Formula; Symmetry; Method; Bulk modulus B [GPa]
orthorhombic FeNi5Pd; Imm2; EAM (force field); 157